Computed values

α-cristobalite SiO2(101) surface with 4.9 single silanol groups per nm², band of the antisymmetric C-H stretch of CH3 bonded to C (2 modes per cell) at the reacting site after the step O-H* + SiMe3(OEt) → O-SiMe2(OEt)* + CH4, in-plane cell area of 1.6 nm² | r²SCAN+rVV10 (remark: such values missed their lab check in r2SCAN+rVV10; the product may have lower forms) | ω_harm (intensity-weighted mean) 3110 cm^-1 | anharmonic frequency (Morse estimate) 2983 cm^-1 | harmonic wavenumber with deuterium substituted for hydrogen 2303 cm^-1